According to r²SCAN ΔSCF on r²SCAN+rVV10 geometries, a Cl atom (in Cl3Hf; bonded to Hf, and to Zn of the surface) of reacted HfCl4 (split into Cl3Hf (on F, O and Zn) and Cl (on Zn)) on fluorinated wurtzite ZnO(10-10), with 11.9 F per nm² (surface coverage 0.75 nm⁻²) (remark: not checked against measurements; the surface is metastable, as it has a lower form; other products may be lower) has a core-level Cl 2p3/2 binding-energy shift (relative to Cl bonded to Hf in gaseous HfCl4) of -0.26 eV, an initial-state part of the Cl 2p3/2 shift (relative to Cl bonded to Hf in gaseous HfCl4) of 0.96 eV and a final-state (screening) part of the Cl 2p3/2 shift (relative to Cl bonded to Hf in gaseous HfCl4) of -1.22 eV. At the PBEsol ΔSCF on r²SCAN+rVV10 geometries level, a Cl atom (in Cl2HSi; bonded to Si, and to W of the surface) of reacted SiHCl3 (split into Cl2HSi (on W) and Cl (on W)) on adsorbate-free W(110) (surface coverage 0.88 nm⁻²) (remark: not checked against measurements; other products may be lower) shows a core-level Cl 2p3/2 binding-energy shift (relative to Cl bonded to Si in gaseous SiHCl3, after adding the adsorbate-free surface's work function) of -2.90 eV. At the RPBE ΔSCF on r²SCAN+rVV10 geometries level, a Cl atom (bonded to Zr, and to Al of the surface; one of 2 alike) of intact adsorbed ZrCl4 on adsorbate-free Al(111) (surface coverage 0.91 nm⁻²) (remark: not checked against measurements) shows a core-level Cl 2p3/2 binding-energy shift (relative to Cl bonded to Zr in gaseous ZrCl4, after adding the adsorbate-free surface's work function) of -3.04 eV. At the HSE06 ΔSCF on r²SCAN+rVV10 geometries level, a Cl atom (bonded to Si, and to Si of the surface; Cl-Si 2.20 Å, Cl-surface Si 2.26 Å; one of 2 alike) of intact adsorbed SiCl4 on bare β-Si3N4(0001) (coverage 0.67 per nm²) (remark: not checked against measurements; the surface is metastable, as it has a lower form; at best metastable, as a reacted form is lower) shows a core-level Cl 2p3/2 binding-energy shift (relative to Cl bonded to Si in gaseous SiCl4) of -0.10 eV. According to HSE06 ΔSCF on r²SCAN+rVV10 geometries, a Cl atom (bonded to Ta; Cl-Ta 2.26 Å; one of 2 alike) of intact adsorbed TaCl5 on pristine surface of amorphous InGaZnO4 (surface coverage 0.86 nm⁻²) (remark: not checked against measurements; one small patch, and a learned potential made the glass; partly dissociated, with a bond stretched by over 18%; a bond of the surface opens) has a core-level Cl 2p3/2 binding-energy shift (relative to Cl bonded to Ta in gaseous TaCl5, 2.27 Å from its heavy neighbour) of -0.88 eV. At the HSE06 ΔSCF on r²SCAN+rVV10 geometries level, a Cl atom (bonded to O of the surface) of reacted Cl2 (split into Cl (on O) and Cl (on Al)) on Al2O3(0001) (α phase, clean surface) (surface coverage 0.73 nm⁻²) (remark: not checked against measurements; other products may be lower; less sure, as electrons probably drifted into a level that the hole pulls down) shows a core-level Cl 2p3/2 binding-energy shift (relative to Cl bonded to Cl in gaseous Cl2) of -2.12 eV. At the RPBE ΔSCF on r²SCAN+rVV10 geometries level, a Cl atom (in CH3AlCl; bonded to Al) of reacted AlMe2Cl (split into CH3AlCl (on Ir and O) and CH3 (on O)) on Ir(111)-(2×2)-O (θ = 1/4, fcc sites) (surface coverage 0.98 nm⁻²) (remark: not checked against measurements; other products may be lower) shows a core-level Cl 2p3/2 binding-energy shift (relative to Cl bonded to Al in gaseous AlMe2Cl, after adding the adsorbate-free surface's work function) of -1.32 eV. At the r²SCAN ΔSCF on r²SCAN+rVV10 geometries level, a Cl atom (bonded to 3 Mo of the surface; one of 2 alike) of reacted TaCl5 (split into Cl3Ta (on Mo) and 2 × Cl (on Mo)) on adsorbate-free Mo(110) (surface coverage 0.89 nm⁻²) (remark: not checked against measurements; other products may be lower) shows a core-level Cl 2p3/2 binding-energy shift (relative to Cl bonded to Ta in gaseous TaCl5, the mean over its unlike such atoms, after adding the adsorbate-free surface's work function) of -1.90 eV, an initial-state part of the Cl 2p3/2 shift (relative to Cl bonded to Ta in gaseous TaCl5, the mean over its unlike such atoms, after adding the adsorbate-free surface's work function) of 0.72 eV and a final-state (screening) part of the Cl 2p3/2 shift (relative to Cl bonded to Ta in gaseous TaCl5, the mean over its unlike such atoms, after adding the adsorbate-free surface's work function) of -2.62 eV. At the PBEsol ΔSCF on r²SCAN+rVV10 geometries level, a Cl atom (bonded to W) of intact adsorbed WOCl4 on clean (010) face of orthorhombic NiSi (Pnma, shortest axis b) (surface coverage 0.89 nm⁻²) (remark: not checked against measurements; the thin slab distorts; the surface is metastable, as it has a lower form; at best metastable, as a reacted form is lower; a charge-transfer final state, so the main line may lie higher) shows a core-level Cl 2p3/2 binding-energy shift (relative to Cl bonded to W in gaseous WOCl4, after adding the adsorbate-free surface's work function) of -3.27 eV. According to HSE06 ΔSCF on r²SCAN+rVV10 geometries, a Cl atom (in Cl2HOTi; bonded to Ti; one of 2 alike) of the adsorbed product of the step O-TiCl3* + H2O → O-TiCl2(OH)* + HCl (earlier: TiCl4 binds at O-H and loses Cl as HCl) on hydroxylated anatase TiO2(001), with 4.7 terminal OH per nm² (coverage 0.78 per nm²) (remark: not checked against measurements; the real surface's full reconstruction is left out; the product may have lower forms) has a core-level Cl 2p3/2 binding-energy shift (relative to Cl bonded to Ti in gaseous TiCl4) of -1.86 eV. According to RPBE ΔSCF on r²SCAN+rVV10 geometries, a Cl atom (bonded to Si, and to Ru of the surface) of intact adsorbed SiCl4 on Ru(0001) surface with a 1/4 ML p(2×2) oxygen adlayer in hcp hollow sites (surface coverage 0.99 nm⁻²) (remark: not checked against measurements; at best metastable, as a reacted form is lower) has a core-level Cl 2p3/2 binding-energy shift (relative to Cl bonded to Si in gaseous SiCl4, after adding the adsorbate-free surface's work function) of -1.39 eV. At the HSE06 ΔSCF on r²SCAN+rVV10 geometries level, a Cl atom (bonded to 2 Zr of the surface) of the adsorbed product of the step MoO2Cl2 → MoO2Cl* + Cl* on clean (-111)-oriented monoclinic ZrO2 surface (surface coverage 0.75 nm⁻²) (remark: not checked against measurements; the product may have lower forms) shows a core-level Cl 2p3/2 binding-energy shift (relative to Cl bonded to Mo in gaseous MoO2Cl2) of -3.34 eV. According to HSE06 ΔSCF on r²SCAN+rVV10 geometries, a Cl atom (bonded to Al; one of 3 alike) of intact adsorbed AlCl3 on amorphous SiO2 surface at a coverage of 4.1 Si-CH3 groups per nm² (surface coverage 0.69 nm⁻²) (remark: not checked against measurements; one small patch, and a learned potential made the glass) has a core-level Cl 2p3/2 binding-energy shift (relative to Cl bonded to Al in gaseous AlCl3) of -2.61 eV. According to r²SCAN ΔSCF on r²SCAN+rVV10 geometries, a Cl atom (bonded to Al and 2 Ru of the surface; one of 2 alike) of reacted InCl3 (split into ClIn (on Ru) and 2 × Cl (on Al and Ru)) on clean RuAl(110) surface (surface coverage 1.00 nm⁻²) (remark: not checked against measurements; other products may be lower) has a core-level Cl 2p3/2 binding-energy shift (relative to Cl bonded to In in gaseous InCl3, after adding the adsorbate-free surface's work function) of -2.37 eV, an initial-state part of the Cl 2p3/2 shift (relative to Cl bonded to In in gaseous InCl3, after adding the adsorbate-free surface's work function) of 0.55 eV and a final-state (screening) part of the Cl 2p3/2 shift (relative to Cl bonded to In in gaseous InCl3, after adding the adsorbate-free surface's work function) of -2.92 eV. According to HSE06 ΔSCF on r²SCAN+rVV10 geometries, a Cl atom (bonded to Si; Cl-Si 2.08 Å; one of 4 alike) of intact adsorbed Si2Cl6 on Si(100)-p(2×2) (clean, buckled dimers) (surface coverage 0.85 nm⁻²) (remark: not checked against measurements; at best metastable, as a reacted form is lower) has a core-level Cl 2p3/2 binding-energy shift (relative to Cl bonded to Si in gaseous Si2Cl6) of -2.20 eV. According to RPBE ΔSCF on r²SCAN+rVV10 geometries, a Cl atom (bonded to Mo, and to 3 Co of the surface; one of 2 alike) of intact adsorbed MoCl5 on adsorbate-free Co(0001) (surface coverage 1.19 nm⁻²) (remark: not checked against measurements; at best metastable, as a reacted form is lower) has a core-level Cl 2p3/2 binding-energy shift (relative to Cl bonded to H in gaseous HCl, after adding the adsorbate-free surface's work function) of -3.60 eV. At the RPBE ΔSCF on r²SCAN+rVV10 geometries level, a Cl atom (in Cl2Si; bonded to Si; one of 2 alike) of reacted SiHCl3 (split into Cl2Si (on Co and Si), H (on Si) and Cl (on Co and Si)) on pristine CoSi2(111) terminated by a complete Si–Co–Si triple layer (surface coverage 0.91 nm⁻²) (remark: not checked against measurements; other products may be lower) shows a core-level Cl 2p3/2 binding-energy shift (relative to Cl bonded to Si in gaseous SiHCl3, after adding the adsorbate-free surface's work function) of -2.30 eV. According to HSE06 ΔSCF on r²SCAN+rVV10 geometries, a Cl atom (in ClMoO2; bonded to Mo) of reacted MoO2Cl2 (split into ClMoO2 (on In and O) and Cl (on In)) on clean bixbyite In2O3(111) surface (surface coverage 0.56 nm⁻²) (remark: not checked against measurements; other products may be lower) has a core-level Cl 2p3/2 binding-energy shift (relative to Cl bonded to Mo in gaseous MoO2Cl2) of -1.28 eV. According to r²SCAN ΔSCF on r²SCAN+rVV10 geometries, a Cl atom (in Cl2Hf; bonded to Hf) of the adsorbed product of the step O-H* + O-HfCl3* → (O)2HfCl2* + HCl (earlier: HfCl4 binds at O-H and loses Cl as HCl) on hydroxylated m-HfO2(-111) with terminal and bridging OH coverages of 2.3 and 2.3 nm⁻² (surface coverage 0.76 nm⁻²) (remark: not checked against measurements; the product may have lower forms) has a core-level Cl 2p3/2 binding-energy shift (relative to Cl bonded to Hf in gaseous HfCl4) of -1.88 eV, an initial-state part of the Cl 2p3/2 shift (relative to Cl bonded to Hf in gaseous HfCl4) of -1.01 eV and a final-state (screening) part of the Cl 2p3/2 shift (relative to Cl bonded to Hf in gaseous HfCl4) of -0.87 eV. At the r²SCAN ΔSCF on r²SCAN+rVV10 geometries level, a Cl atom (in C2H6ClSi; bonded to Si, and to Cu of the surface) of reacted SiMe2Cl2 (split into C2H6ClSi (on Cu) and Cl (on Cu)) on adsorbate-free Cu(111) (surface coverage 1.14 nm⁻²) (remark: not checked against measurements; other products may be lower) shows a core-level Cl 2p3/2 binding-energy shift (relative to Cl bonded to Si in gaseous SiMe2Cl2, after adding the adsorbate-free surface's work function) of -2.09 eV, an initial-state part of the Cl 2p3/2 shift (relative to Cl bonded to Si in gaseous SiMe2Cl2, after adding the adsorbate-free surface's work function) of 0.69 eV and a final-state (screening) part of the Cl 2p3/2 shift (relative to Cl bonded to Si in gaseous SiMe2Cl2, after adding the adsorbate-free surface's work function) of -2.78 eV. According to HSE06 ΔSCF on r²SCAN+rVV10 geometries, a Cl atom (bonded to Al of the surface) of reacted AlMe2Cl (split into C2H6Al (on Al and F) and Cl (on Al)) on AlN(0001) with 0.75 F per top-layer Al atom (surface coverage 1.00 nm⁻²) (remark: not checked against measurements; the slab has an unscreened polarization field; other products may be lower) has a core-level Cl 2p3/2 binding-energy shift (relative to Cl bonded to Al in gaseous AlMe2Cl) of -0.68 eV.